Relaxed structures from a DFT study of Be at the Σ3 (111)[1-10] symmetric tilt grain boundary in bcc Mo

They can include metastable forms and reference structures, such as a clean host or a free molecule. Learned potentials proposed many of the starting structures, and made any amorphous part.

A periodic cell (1 Be and 120 Mo atoms), relaxed in r2SCAN with the first 20 atoms held:
121
Lattice="8.9117 0 0 4.4559 7.7178 0 0 0 27.8113" pbc="T T T"
Mo 3.343 1.931 0.007
Mo 7.799 1.931 0.007
Mo 5.571 5.79 0.007
Mo 10.027 5.79 0.007
Mo 1.059 0.777 1.217
Mo 5.514 0.777 1.217
Mo 3.287 4.636 1.217
Mo 7.742 4.636 1.217
Mo 5.517 3.34 1.918
Mo 9.973 3.34 1.918
Mo 7.745 7.199 1.918
Mo 12.201 7.199 1.918
Mo 5.622 3.091 25.906
Mo 10.078 3.091 25.906
Mo 7.85 6.95 25.906
Mo 12.306 6.95 25.906
Mo 1.17 0.511 26.603
Mo 5.626 0.511 26.603
Mo 3.398 4.37 26.603
Mo 7.854 4.37 26.603
Mo 3.287 2.059 2.846
Mo 7.743 2.059 2.846
Mo 5.515 5.918 2.844
Mo 9.971 5.918 2.846
Mo 1.065 0.762 3.779
Mo 5.521 0.763 3.78
Mo 3.292 4.62 3.779
Mo 7.748 4.62 3.779
Mo 5.518 3.341 4.657
Mo 9.974 3.338 4.661
Mo 7.744 7.196 4.657
Mo 12.205 7.196 4.657
Mo 3.29 2.047 5.56
Mo 7.749 2.047 5.56
Mo 5.52 5.905 5.56
Mo 9.975 5.902 5.56
Mo 1.066 0.757 6.48
Mo 5.521 0.756 6.465
Mo 3.293 4.616 6.479
Mo 7.75 4.615 6.479
Mo 5.523 3.332 7.381
Mo 9.979 3.327 7.387
Mo 7.747 7.184 7.381
Mo 12.211 7.184 7.38
Mo 3.294 2.041 8.293
Mo 7.755 2.042 8.293
Mo 5.524 5.897 8.297
Mo 9.98 5.894 8.293
Mo 5.524 0.75 9.144
Mo 1.07 0.743 9.208
Mo 3.302 4.607 9.207
Mo 7.748 4.607 9.207
Mo 5.528 3.336 10.082
Mo 9.985 3.309 10.098
Mo 7.736 7.16 10.078
Mo 12.232 7.16 10.076
Mo 3.281 2.039 11.007
Mo 7.776 2.04 11.003
Mo 9.984 5.859 10.995
Mo 5.53 5.883 11.057
Mo 5.53 0.734 11.704
Mo 1.078 0.732 11.978
Mo 3.303 4.584 11.975
Mo 7.762 4.585 11.972
Mo 5.534 3.27 12.698
Mo 9.987 3.3 12.687
Mo 7.79 7.171 12.679
Mo 12.19 7.171 12.667
Be 5.564 0.639 13.911
Mo 3.353 1.923 13.922
Mo 7.782 1.922 13.915
Mo 5.569 5.789 13.913
Mo 10.025 5.8 13.902
Mo 10.062 3.127 15.135
Mo 7.858 7.007 15.138
Mo 12.265 7.005 15.126
Mo 5.605 3.101 15.157
Mo 3.375 4.416 15.848
Mo 7.839 4.415 15.847
Mo 1.15 0.56 15.851
Mo 5.609 0.552 16.118
Mo 3.36 1.846 16.827
Mo 7.861 1.844 16.822
Mo 5.611 5.696 16.766
Mo 10.068 5.67 16.815
Mo 5.611 3.143 17.747
Mo 10.066 3.121 17.725
Mo 7.819 6.967 17.744
Mo 12.316 6.966 17.741
Mo 1.158 0.535 18.616
Mo 3.39 4.402 18.615
Mo 7.84 4.401 18.615
Mo 5.616 0.537 18.679
Mo 3.384 1.827 19.53
Mo 7.848 1.826 19.53
Mo 5.616 5.684 19.526
Mo 10.072 5.68 19.529
Mo 5.617 3.11 20.442
Mo 10.073 3.106 20.435
Mo 7.841 6.963 20.441
Mo 12.306 6.962 20.441
Mo 1.163 0.528 21.343
Mo 3.39 4.387 21.343
Mo 7.848 4.387 21.343
Mo 5.619 0.528 21.356
Mo 3.391 1.808 22.261
Mo 7.851 1.808 22.261
Mo 5.621 5.667 22.262
Mo 10.077 5.664 22.262
Mo 5.622 3.095 23.165
Mo 10.078 3.092 23.162
Mo 7.848 6.949 23.166
Mo 12.308 6.949 23.166
Mo 1.165 0.524 24.043
Mo 5.621 0.524 24.043
Mo 3.393 4.383 24.043
Mo 7.849 4.383 24.043
Mo 3.397 1.798 24.976
Mo 7.853 1.798 24.976
Mo 5.625 5.656 24.979
Mo 10.081 5.656 24.976

A periodic cell (1 Be and 120 Mo atoms), relaxed in r2SCAN with the first 20 atoms held:
121
Lattice="8.9117 0 0 4.4559 7.7178 0 0 0 27.8113" pbc="T T T"
Mo 3.343 1.931 0.007
Mo 7.799 1.931 0.007
Mo 5.571 5.79 0.007
Mo 10.027 5.79 0.007
Mo 1.059 0.777 1.217
Mo 5.514 0.777 1.217
Mo 3.287 4.636 1.217
Mo 7.742 4.636 1.217
Mo 5.517 3.34 1.918
Mo 9.973 3.34 1.918
Mo 7.745 7.199 1.918
Mo 12.201 7.199 1.918
Mo 5.622 3.091 25.906
Mo 10.078 3.091 25.906
Mo 7.85 6.95 25.906
Mo 12.306 6.95 25.906
Mo 1.17 0.511 26.603
Mo 5.626 0.511 26.603
Mo 3.398 4.37 26.603
Mo 7.854 4.37 26.603
Mo 3.289 2.057 2.846
Mo 7.744 2.057 2.846
Mo 5.517 5.915 2.847
Mo 9.973 5.916 2.848
Mo 1.067 0.758 3.773
Mo 5.524 0.758 3.78
Mo 3.296 4.617 3.78
Mo 7.751 4.617 3.78
Mo 5.523 3.332 4.658
Mo 9.978 3.332 4.659
Mo 7.75 7.192 4.659
Mo 12.207 7.192 4.659
Mo 3.295 2.038 5.562
Mo 7.755 2.038 5.562
Mo 5.525 5.9 5.561
Mo 9.981 5.897 5.559
Mo 1.072 0.748 6.482
Mo 5.529 0.747 6.477
Mo 3.3 4.607 6.476
Mo 7.757 4.607 6.476
Mo 5.531 3.316 7.378
Mo 9.987 3.324 7.381
Mo 7.767 7.171 7.379
Mo 12.207 7.171 7.38
Mo 3.308 2.027 8.29
Mo 7.759 2.027 8.291
Mo 5.533 5.881 8.291
Mo 9.99 5.883 8.294
Mo 1.079 0.734 9.162
Mo 5.536 0.734 9.201
Mo 3.308 4.592 9.201
Mo 7.763 4.592 9.201
Mo 5.539 3.298 10.07
Mo 9.995 3.293 10.091
Mo 7.767 7.158 10.088
Mo 12.225 7.158 10.09
Mo 3.308 2.007 11.004
Mo 7.772 2.008 11.006
Mo 5.54 5.875 11.002
Mo 9.999 5.864 11.014
Mo 1.091 0.707 11.87
Mo 5.545 0.706 11.918
Mo 3.31 4.577 11.921
Mo 7.778 4.576 11.92
Mo 5.542 3.291 12.649
Mo 10 3.314 12.721
Mo 7.819 7.121 12.704
Mo 12.19 7.126 12.716
Mo 3.386 1.97 13.825
Mo 7.753 1.97 13.832
Mo 5.57 5.747 13.822
Mo 10.026 5.798 13.873
Mo 1.115 0.658 14.402
Mo 5.602 3.138 15.123
Mo 10.057 3.19 15.198
Mo 7.801 7.018 15.195
Mo 12.297 7.009 15.201
Mo 5.602 0.575 15.829
Mo 3.393 4.426 15.844
Mo 7.817 4.43 15.839
Be 1.161 0.504 16.602
Mo 3.353 1.834 16.767
Mo 7.867 1.832 16.76
Mo 5.608 5.702 16.791
Mo 10.062 5.717 16.757
Mo 5.611 3.125 17.711
Mo 10.067 3.099 17.731
Mo 7.818 6.996 17.739
Mo 12.317 6.997 17.74
Mo 5.614 0.553 18.595
Mo 3.384 4.402 18.602
Mo 7.843 4.401 18.601
Mo 1.159 0.544 18.815
Mo 3.409 1.842 19.522
Mo 7.822 1.842 19.52
Mo 5.616 5.661 19.526
Mo 10.071 5.689 19.488
Mo 5.617 3.11 20.42
Mo 10.073 3.13 20.448
Mo 7.864 6.957 20.448
Mo 12.281 6.957 20.448
Mo 5.619 0.529 21.333
Mo 3.388 4.393 21.334
Mo 7.85 4.393 21.334
Mo 1.164 0.531 21.372
Mo 3.398 1.814 22.257
Mo 7.844 1.814 22.258
Mo 5.621 5.666 22.259
Mo 10.076 5.671 22.258
Mo 5.623 3.094 23.151
Mo 10.078 3.096 23.157
Mo 7.851 6.953 23.156
Mo 12.305 6.953 23.156
Mo 5.621 0.525 24.042
Mo 3.392 4.386 24.042
Mo 7.85 4.385 24.042
Mo 1.165 0.527 24.054
Mo 3.399 1.8 24.973
Mo 7.852 1.8 24.972
Mo 5.625 5.656 24.973
Mo 10.081 5.658 24.971

A periodic cell (1 Be and 120 Mo atoms), relaxed in r2SCAN with the first 20 atoms held:
121
Lattice="8.9117 0 0 4.4559 7.7178 0 0 0 27.8113" pbc="T T T"
Mo 3.343 1.931 0.007
Mo 7.799 1.931 0.007
Mo 5.571 5.79 0.007
Mo 10.027 5.79 0.007
Mo 1.059 0.777 1.217
Mo 5.514 0.777 1.217
Mo 3.287 4.636 1.217
Mo 7.742 4.636 1.217
Mo 5.517 3.34 1.918
Mo 9.973 3.34 1.918
Mo 7.745 7.199 1.918
Mo 12.201 7.199 1.918
Mo 5.622 3.091 25.906
Mo 10.078 3.091 25.906
Mo 7.85 6.95 25.906
Mo 12.306 6.95 25.906
Mo 1.17 0.511 26.603
Mo 5.626 0.511 26.603
Mo 3.398 4.37 26.603
Mo 7.854 4.37 26.603
Mo 3.286 2.058 2.85
Mo 7.745 2.057 2.85
Mo 9.972 5.914 2.85
Mo 5.516 5.917 2.853
Mo 1.066 0.758 3.781
Mo 5.521 0.758 3.768
Mo 3.294 4.618 3.78
Mo 7.749 4.618 3.781
Mo 5.521 3.335 4.665
Mo 9.976 3.333 4.671
Mo 7.748 7.191 4.667
Mo 12.205 7.191 4.667
Mo 3.289 2.043 5.564
Mo 7.754 2.043 5.564
Mo 5.522 5.897 5.564
Mo 9.977 5.894 5.564
Mo 1.068 0.744 6.487
Mo 5.524 0.75 6.451
Mo 3.3 4.609 6.489
Mo 7.749 4.608 6.49
Mo 5.526 3.338 7.376
Mo 9.982 3.316 7.402
Mo 7.735 7.163 7.374
Mo 12.229 7.164 7.374
Mo 3.277 2.038 8.297
Mo 7.779 2.038 8.301
Mo 5.528 5.884 8.335
Mo 9.985 5.859 8.302
Mo 5.53 0.733 9.007
Mo 1.073 0.731 9.222
Mo 3.299 4.591 9.223
Mo 7.763 4.588 9.226
Mo 5.533 3.273 10.085
Mo 9.989 3.297 10.111
Mo 7.784 7.168 10.084
Mo 12.193 7.168 10.088
Mo 3.315 1.999 11.035
Mo 7.745 1.989 11.053
Mo 5.542 5.852 11.067
Mo 9.994 5.894 11.064
Be 5.514 0.746 11.22
Mo 1.09 0.719 11.976
Mo 3.309 4.549 11.985
Mo 7.772 4.556 11.991
Mo 5.543 3.239 12.631
Mo 7.773 7.131 12.621
Mo 12.255 7.114 12.62
Mo 9.997 3.276 12.698
Mo 5.581 0.626 13.421
Mo 3.304 1.938 14.001
Mo 7.853 1.938 13.999
Mo 10.033 5.717 13.992
Mo 5.574 5.771 13.952
Mo 5.604 3.193 15.122
Mo 7.797 6.978 15.104
Mo 12.312 6.984 15.1
Mo 10.059 3.133 15.173
Mo 1.147 0.558 15.903
Mo 3.379 4.428 15.903
Mo 7.825 4.429 15.904
Mo 5.6 0.572 15.953
Mo 3.383 1.843 16.821
Mo 7.829 1.844 16.82
Mo 5.604 5.71 16.808
Mo 10.062 5.71 16.816
Mo 5.607 3.13 17.736
Mo 7.837 6.991 17.732
Mo 12.287 6.991 17.732
Mo 10.062 3.13 17.753
Mo 1.154 0.55 18.622
Mo 3.381 4.41 18.622
Mo 7.839 4.409 18.622
Mo 5.61 0.549 18.662
Mo 3.382 1.836 19.533
Mo 7.842 1.836 19.533
Mo 5.611 5.693 19.528
Mo 10.068 5.689 19.531
Mo 5.614 3.122 20.444
Mo 10.069 3.114 20.444
Mo 7.834 6.968 20.442
Mo 12.305 6.968 20.441
Mo 1.16 0.534 21.346
Mo 5.616 0.535 21.34
Mo 3.388 4.395 21.346
Mo 7.843 4.396 21.346
Mo 3.392 1.812 22.26
Mo 7.846 1.812 22.26
Mo 5.618 5.673 22.263
Mo 10.075 5.674 22.261
Mo 5.621 3.095 23.164
Mo 10.076 3.096 23.165
Mo 7.849 6.956 23.164
Mo 12.303 6.956 23.164
Mo 1.164 0.528 24.043
Mo 5.62 0.528 24.049
Mo 3.392 4.385 24.043
Mo 7.848 4.386 24.043
Mo 3.396 1.8 24.976
Mo 7.853 1.8 24.976
Mo 5.624 5.658 24.975
Mo 10.08 5.658 24.977

A periodic cell (1 Be and 119 Mo atoms), relaxed in r2SCAN with the first 20 atoms held:
120
Lattice="8.9117 0 0 4.4559 7.7178 0 0 0 27.8113" pbc="T T T"
Mo 3.343 1.931 0.007
Mo 7.799 1.931 0.007
Mo 5.571 5.79 0.007
Mo 10.027 5.79 0.007
Mo 1.059 0.777 1.217
Mo 5.514 0.777 1.217
Mo 3.287 4.636 1.217
Mo 7.742 4.636 1.217
Mo 5.517 3.34 1.918
Mo 9.973 3.34 1.918
Mo 7.745 7.199 1.918
Mo 12.201 7.199 1.918
Mo 5.622 3.091 25.906
Mo 10.078 3.091 25.906
Mo 7.85 6.95 25.906
Mo 12.306 6.95 25.906
Mo 1.17 0.511 26.603
Mo 5.626 0.511 26.603
Mo 3.398 4.37 26.603
Mo 7.854 4.37 26.603
Mo 3.285 2.066 2.868
Mo 7.74 2.066 2.868
Mo 5.513 5.926 2.868
Mo 9.969 5.925 2.868
Mo 1.061 0.774 3.8
Mo 5.516 0.774 3.8
Mo 3.289 4.633 3.798
Mo 7.744 4.634 3.799
Mo 5.513 3.355 4.698
Mo 9.969 3.355 4.698
Mo 7.741 7.213 4.696
Mo 12.198 7.213 4.697
Mo 3.285 2.069 5.601
Mo 7.741 2.068 5.601
Mo 5.513 5.925 5.603
Mo 9.97 5.926 5.602
Mo 1.058 0.783 6.526
Mo 5.514 0.781 6.524
Mo 3.285 4.641 6.528
Mo 7.743 4.641 6.527
Mo 5.514 3.356 7.441
Mo 9.969 3.357 7.436
Mo 7.742 7.217 7.434
Mo 12.198 7.218 7.436
Mo 3.291 2.076 8.365
Mo 7.736 2.076 8.364
Mo 5.513 5.926 8.363
Mo 9.969 5.933 8.361
Mo 1.058 0.785 9.268
Mo 5.511 0.797 9.262
Mo 3.292 4.645 9.267
Mo 7.732 4.647 9.265
Mo 7.739 7.208 10.149
Mo 5.515 3.358 10.2
Mo 9.972 3.356 10.155
Mo 12.202 7.206 10.152
Mo 3.302 2.095 11.104
Mo 7.725 2.091 11.093
Mo 5.511 5.91 11.117
Mo 9.97 5.937 11.079
Mo 1.062 0.782 12.014
Mo 5.514 0.791 12.012
Mo 3.314 4.629 12.081
Mo 7.724 4.635 12.059
Mo 9.957 3.349 12.711
Mo 7.741 7.243 12.718
Mo 12.193 7.254 12.718
Mo 5.531 3.322 12.966
Mo 3.384 1.954 13.919
Mo 7.735 1.964 13.911
Mo 5.567 5.804 13.909
Mo 10.026 5.783 13.907
Mo 10.086 3.08 15.117
Mo 7.866 6.914 15.12
Mo 12.299 6.913 15.119
Be 5.613 3.054 15.333
Mo 7.815 4.329 15.741
Mo 1.168 0.511 15.763
Mo 5.63 0.525 15.752
Mo 3.434 4.337 15.757
Mo 3.459 1.808 16.699
Mo 7.796 1.811 16.692
Mo 5.63 5.584 16.703
Mo 10.083 5.642 16.75
Mo 5.627 3.073 17.716
Mo 10.08 3.072 17.662
Mo 7.846 6.936 17.662
Mo 12.317 6.938 17.664
Mo 1.172 0.503 18.526
Mo 5.63 0.494 18.565
Mo 3.397 4.356 18.564
Mo 7.86 4.355 18.564
Mo 3.395 1.785 19.464
Mo 7.86 1.785 19.465
Mo 5.628 5.65 19.462
Mo 10.084 5.646 19.452
Mo 5.627 3.075 20.397
Mo 10.084 3.07 20.386
Mo 7.85 6.935 20.383
Mo 12.317 6.934 20.383
Mo 1.172 0.5 21.296
Mo 5.627 0.501 21.295
Mo 3.399 4.362 21.294
Mo 7.857 4.362 21.294
Mo 3.402 1.788 22.218
Mo 7.854 1.788 22.217
Mo 5.628 5.645 22.219
Mo 10.084 5.647 22.216
Mo 5.628 3.075 23.129
Mo 10.083 3.075 23.122
Mo 7.856 6.934 23.122
Mo 12.312 6.935 23.122
Mo 1.169 0.513 24.021
Mo 5.625 0.511 24.024
Mo 3.396 4.372 24.025
Mo 7.854 4.371 24.025
Mo 3.399 1.79 24.956
Mo 7.856 1.79 24.956
Mo 10.083 5.649 24.953
Mo 5.628 5.651 24.955

A periodic cell (1 Be and 119 Mo atoms), relaxed in r2SCAN with the first 20 atoms held:
120
Lattice="8.9117 0 0 4.4559 7.7178 0 0 0 27.8113" pbc="T T T"
Mo 3.343 1.931 0.007
Mo 7.799 1.931 0.007
Mo 5.571 5.79 0.007
Mo 10.027 5.79 0.007
Mo 1.059 0.777 1.217
Mo 5.514 0.777 1.217
Mo 3.287 4.636 1.217
Mo 7.742 4.636 1.217
Mo 5.517 3.34 1.918
Mo 9.973 3.34 1.918
Mo 7.745 7.199 1.918
Mo 12.201 7.199 1.918
Mo 5.622 3.091 25.906
Mo 10.078 3.091 25.906
Mo 7.85 6.95 25.906
Mo 12.306 6.95 25.906
Mo 1.17 0.511 26.603
Mo 5.626 0.511 26.603
Mo 3.398 4.37 26.603
Mo 7.854 4.37 26.603
Mo 3.283 2.065 2.867
Mo 7.741 2.064 2.867
Mo 5.512 5.925 2.868
Mo 9.968 5.924 2.869
Mo 1.06 0.772 3.801
Mo 5.515 0.771 3.799
Mo 3.287 4.632 3.798
Mo 7.744 4.633 3.797
Mo 5.512 3.352 4.693
Mo 9.967 3.353 4.7
Mo 7.739 7.211 4.7
Mo 12.196 7.212 4.7
Mo 3.284 2.066 5.603
Mo 7.738 2.066 5.602
Mo 5.511 5.921 5.605
Mo 9.967 5.923 5.606
Mo 1.054 0.779 6.527
Mo 5.511 0.778 6.528
Mo 3.282 4.639 6.527
Mo 7.739 4.638 6.528
Mo 9.965 3.347 7.438
Mo 5.51 3.352 7.425
Mo 7.735 7.215 7.436
Mo 12.198 7.216 7.438
Mo 3.277 2.066 8.359
Mo 7.741 2.066 8.36
Mo 5.509 5.933 8.357
Mo 9.965 5.927 8.369
Mo 1.054 0.78 9.297
Mo 5.507 0.78 9.26
Mo 3.278 4.644 9.257
Mo 7.737 4.644 9.258
Mo 5.51 3.351 10.107
Mo 9.964 3.342 10.16
Mo 7.731 7.207 10.158
Mo 12.201 7.209 10.159
Mo 3.331 2.106 11.121
Mo 7.687 2.1 11.12
Mo 5.505 5.862 11.13
Mo 9.963 5.926 11.071
Mo 1.06 0.769 12.059
Mo 5.509 0.814 12.061
Mo 3.314 4.624 12.073
Mo 7.693 4.618 12.084
Be 5.493 3.338 12.49
Mo 9.961 3.37 12.7
Mo 7.749 7.207 12.701
Mo 12.173 7.207 12.703
Mo 3.38 1.94 13.904
Mo 7.805 1.917 13.911
Mo 5.572 5.708 13.916
Mo 10.026 5.788 13.916
Mo 5.623 3.113 14.858
Mo 10.106 3.057 15.102
Mo 7.841 6.917 15.106
Mo 12.35 6.907 15.104
Mo 5.636 0.532 15.734
Mo 1.178 0.506 15.812
Mo 7.849 4.349 15.776
Mo 3.413 4.355 15.806
Mo 3.435 1.788 16.713
Mo 7.841 1.792 16.707
Mo 5.64 5.623 16.733
Mo 10.093 5.644 16.741
Mo 5.635 3.073 17.622
Mo 10.085 3.077 17.675
Mo 7.864 6.939 17.667
Mo 12.313 6.942 17.67
Mo 1.179 0.503 18.555
Mo 5.638 0.506 18.556
Mo 3.413 4.351 18.559
Mo 7.86 4.35 18.558
Mo 3.412 1.793 19.457
Mo 7.855 1.793 19.457
Mo 5.634 5.643 19.458
Mo 10.09 5.649 19.461
Mo 5.633 3.076 20.381
Mo 10.089 3.076 20.388
Mo 7.86 6.933 20.385
Mo 12.318 6.933 20.386
Mo 1.176 0.503 21.296
Mo 5.631 0.502 21.294
Mo 3.404 4.363 21.297
Mo 7.86 4.363 21.296
Mo 3.405 1.788 22.22
Mo 7.858 1.788 22.219
Mo 5.632 5.646 22.221
Mo 10.087 5.647 22.22
Mo 5.631 3.075 23.126
Mo 10.086 3.076 23.127
Mo 7.859 6.936 23.125
Mo 12.314 6.936 23.126
Mo 1.171 0.513 24.022
Mo 5.627 0.512 24.024
Mo 3.4 4.371 24.023
Mo 7.855 4.371 24.024
Mo 3.401 1.791 24.955
Mo 7.856 1.791 24.955
Mo 5.628 5.651 24.953
Mo 10.084 5.65 24.955

A periodic cell (1 Be and 119 Mo atoms), relaxed in r2SCAN with the first 20 atoms held:
120
Lattice="8.9117 0 0 4.4559 7.7178 0 0 0 27.8113" pbc="T T T"
Mo 3.343 1.931 0.007
Mo 7.799 1.931 0.007
Mo 5.571 5.79 0.007
Mo 10.027 5.79 0.007
Mo 1.059 0.777 1.217
Mo 5.514 0.777 1.217
Mo 3.287 4.636 1.217
Mo 7.742 4.636 1.217
Mo 5.517 3.34 1.918
Mo 9.973 3.34 1.918
Mo 7.745 7.199 1.918
Mo 12.201 7.199 1.918
Mo 5.622 3.091 25.906
Mo 10.078 3.091 25.906
Mo 7.85 6.95 25.906
Mo 12.306 6.95 25.906
Mo 1.17 0.511 26.603
Mo 5.626 0.511 26.603
Mo 3.398 4.37 26.603
Mo 7.854 4.37 26.603
Mo 3.286 2.064 2.861
Mo 7.742 2.064 2.861
Mo 5.514 5.924 2.862
Mo 9.97 5.924 2.862
Mo 1.063 0.771 3.794
Mo 5.519 0.771 3.795
Mo 3.291 4.63 3.794
Mo 7.747 4.63 3.794
Mo 5.517 3.351 4.686
Mo 9.973 3.35 4.686
Mo 7.745 7.21 4.687
Mo 12.201 7.21 4.689
Mo 3.29 2.062 5.593
Mo 7.745 2.062 5.59
Mo 5.516 5.921 5.59
Mo 9.974 5.921 5.591
Mo 1.063 0.777 6.513
Mo 5.519 0.777 6.514
Mo 3.29 4.635 6.513
Mo 7.746 4.635 6.511
Mo 5.521 3.35 7.421
Mo 9.974 3.35 7.421
Mo 7.747 7.207 7.42
Mo 12.203 7.209 7.422
Mo 3.292 2.066 8.343
Mo 7.747 2.065 8.343
Mo 5.518 5.925 8.343
Mo 9.977 5.925 8.343
Mo 1.069 0.782 9.247
Mo 5.514 0.782 9.248
Mo 3.291 4.631 9.248
Mo 7.748 4.636 9.25
Mo 5.521 3.341 10.143
Mo 9.981 3.342 10.144
Mo 7.751 7.204 10.139
Mo 12.206 7.204 10.146
Mo 3.293 2.067 11.085
Mo 7.75 2.058 11.066
Mo 5.511 5.929 11.061
Mo 9.985 5.927 11.065
Mo 1.082 0.777 12.017
Mo 5.511 0.777 12.021
Mo 3.296 4.619 12.018
Mo 7.753 4.628 11.974
Mo 5.55 3.368 12.73
Mo 9.952 3.363 12.742
Mo 7.747 7.166 12.718
Mo 12.207 7.21 12.721
Mo 7.8 1.931 13.907
Mo 5.582 5.801 13.9
Mo 10.026 5.804 13.909
Mo 3.358 1.911 13.999
Mo 12.317 6.944 15.141
Mo 5.549 3.03 15.165
Mo 10.171 3.036 15.168
Mo 7.868 7.043 15.17
Mo 7.863 4.372 15.731
Mo 1.164 0.503 15.849
Mo 3.407 4.405 15.84
Mo 5.646 0.508 15.859
Be 3.404 1.807 16.744
Mo 7.864 1.81 16.767
Mo 5.649 5.648 16.762
Mo 10.081 5.648 16.766
Mo 5.642 3.096 17.707
Mo 10.076 3.097 17.709
Mo 7.861 6.94 17.706
Mo 12.317 6.949 17.707
Mo 1.21 0.526 18.56
Mo 5.604 0.528 18.561
Mo 3.408 4.338 18.561
Mo 7.863 4.371 18.579
Mo 3.407 1.798 19.475
Mo 7.862 1.793 19.491
Mo 5.629 5.662 19.491
Mo 10.096 5.662 19.491
Mo 5.639 3.086 20.407
Mo 10.083 3.086 20.407
Mo 7.861 6.936 20.408
Mo 12.316 6.946 20.387
Mo 1.177 0.511 21.315
Mo 5.632 0.511 21.316
Mo 3.404 4.369 21.313
Mo 7.86 4.369 21.303
Mo 3.404 1.793 22.222
Mo 7.86 1.79 22.231
Mo 5.627 5.655 22.23
Mo 10.093 5.654 22.23
Mo 5.632 3.082 23.131
Mo 10.085 3.082 23.131
Mo 7.859 6.938 23.133
Mo 12.315 6.939 23.137
Mo 1.176 0.518 24.025
Mo 5.623 0.519 24.024
Mo 3.399 4.37 24.025
Mo 7.855 4.376 24.028
Mo 3.401 1.793 24.961
Mo 7.857 1.792 24.96
Mo 5.629 5.651 24.96
Mo 10.085 5.652 24.961

A slab (1 Be and 120 Mo atoms), relaxed in r2SCAN with the first 20 atoms held:
121
Lattice="8.9117 0 0 4.4559 7.7178 0 0 0 39.11" pbc="T T F"
Mo 5.629 3.098 18.113
Mo 10.085 3.098 18.113
Mo 7.857 6.957 18.113
Mo 12.313 6.957 18.113
Mo 1.177 0.522 18.783
Mo 5.633 0.522 18.783
Mo 3.405 4.381 18.783
Mo 7.861 4.381 18.783
Mo 3.335 1.945 20.019
Mo 7.791 1.945 20.019
Mo 5.563 5.804 20.019
Mo 10.019 5.804 20.019
Mo 1.04 0.786 21.205
Mo 5.496 0.786 21.205
Mo 3.268 4.644 21.205
Mo 7.724 4.644 21.205
Mo 5.498 3.351 21.928
Mo 9.954 3.351 21.928
Mo 7.726 7.21 21.928
Mo 12.182 7.21 21.928
Mo 3.404 1.796 6.502
Mo 7.86 1.796 6.502
Mo 5.632 5.655 6.502
Mo 10.088 5.655 6.502
Mo 5.633 3.087 7.223
Mo 10.088 3.087 7.223
Mo 7.86 6.946 7.223
Mo 12.316 6.946 7.222
Mo 1.177 0.513 7.932
Mo 5.633 0.513 7.932
Mo 3.405 4.372 7.932
Mo 7.86 4.372 7.932
Mo 3.405 1.802 8.953
Mo 7.861 1.802 8.953
Mo 5.633 5.661 8.953
Mo 10.089 5.661 8.953
Mo 5.633 3.087 9.841
Mo 10.089 3.087 9.841
Mo 7.861 6.946 9.841
Mo 12.317 6.946 9.841
Mo 1.177 0.517 10.789
Mo 5.633 0.517 10.789
Mo 3.405 4.375 10.789
Mo 7.861 4.375 10.788
Mo 3.405 1.804 11.69
Mo 7.861 1.804 11.69
Mo 5.633 5.663 11.69
Mo 10.089 5.663 11.69
Mo 5.634 3.088 12.614
Mo 10.089 3.088 12.614
Mo 7.862 6.946 12.614
Mo 12.317 6.946 12.614
Mo 1.178 0.515 13.509
Mo 5.634 0.515 13.509
Mo 3.406 4.374 13.509
Mo 7.862 4.374 13.51
Mo 3.406 1.8 14.42
Mo 7.862 1.8 14.42
Mo 5.634 5.659 14.42
Mo 10.09 5.659 14.42
Mo 5.635 3.089 15.32
Mo 10.091 3.089 15.32
Mo 7.863 6.948 15.32
Mo 12.319 6.947 15.32
Mo 1.176 0.524 16.221
Mo 5.631 0.524 16.221
Mo 3.404 4.383 16.221
Mo 7.859 4.383 16.22
Mo 3.407 1.802 17.153
Mo 7.863 1.802 17.153
Mo 5.635 5.66 17.153
Mo 10.09 5.66 17.153
Mo 3.266 2.073 22.867
Mo 7.722 2.074 22.867
Mo 5.494 5.932 22.868
Mo 9.95 5.932 22.868
Mo 1.039 0.779 23.794
Mo 5.501 0.779 23.794
Mo 3.27 4.644 23.794
Mo 7.725 4.641 23.798
Mo 5.493 3.359 24.687
Mo 9.95 3.359 24.687
Mo 7.721 7.217 24.688
Mo 12.178 7.218 24.691
Mo 3.266 2.07 25.574
Mo 7.722 2.072 25.585
Mo 5.495 5.928 25.585
Mo 9.948 5.927 25.585
Mo 1.038 0.783 26.505
Mo 5.495 0.783 26.505
Mo 3.267 4.643 26.505
Mo 7.723 4.642 26.497
Mo 5.495 3.356 27.412
Mo 9.951 3.356 27.412
Mo 7.723 7.215 27.412
Mo 12.179 7.215 27.405
Mo 3.266 2.071 28.311
Mo 7.722 2.07 28.335
Mo 5.493 5.931 28.335
Mo 9.952 5.931 28.335
Mo 1.016 0.769 29.241
Mo 5.517 0.769 29.242
Mo 3.267 4.667 29.242
Mo 7.722 4.641 29.261
Mo 5.496 3.356 30.158
Mo 9.949 3.356 30.158
Mo 7.723 7.212 30.159
Mo 12.178 7.213 30.189
Mo 3.267 2.066 30.956
Mo 7.723 2.058 31.166
Mo 5.489 5.928 31.168
Mo 9.957 5.928 31.168
Mo 1.072 0.801 31.925
Mo 5.461 0.801 31.924
Mo 3.267 4.603 31.926
Mo 7.723 4.64 31.889
Mo 5.49 3.348 32.645
Mo 9.955 3.348 32.645
Mo 7.723 7.215 32.643
Mo 12.178 7.211 32.651
Be 3.267 2.068 33.244
